Cu1 O14 S2 Te2 Y2 in P-1, No. 2 | HSE06 hybrid DFT | magnetic moment 0.05 μB per atom
Cu2 Ni5 in C2/m, No. 12 | BEEF-vdW | magnetic moment 0.33 μB per atom
VRu, (110) film, about 8 Å thick, with Cu for the outermost Ru | r2SCAN meta-GGA | magnetic moment 0.72 μB per atom
Fe2 Rh1 Ti1 in F-43m, No. 216, (110) slab, 4.2 Å film | r2SCAN meta-GGA (remark: doubtful) | magnetic moment 1.17 μB per atom
Li1 N2 U1 in I41/amd, No. 141 | PBEsol+SOC | magnetic moment 0.19 μB per atom
Al4 Cu1 O8 Zn1 in F-43m, No. 216 | GGA-PBEsol | magnetic moment 0.07 μB per atom
ErScP2O8 in I-4m2 | GGA-PBEsol | magnetic moment 0.25 μB per atom
Li3 Ni2 O6 Sb1 in C2/m, No. 12, (010) slab, 8.9 Å film | GGA-PBEsol | magnetic moment 0.33 μB per atom
NiC4N2H8O4 in C2/m | r²SCAN+rVV10 | magnetic moment 0.11 μB per atom
Co3 Sc1 Ti2 in P4/mmm, No. 123 | OFR2 | magnetic moment 0.34 μB per atom
Al3 Co1 Ni3 in Imm2, No. 44 | GGA-PBEsol | magnetic moment 0.13 μB per atom
IrPt, (001) film, about 8 Å thick, with Co for the outermost Ir | HSE06 hybrid DFT | magnetic moment 0.99 μB per atom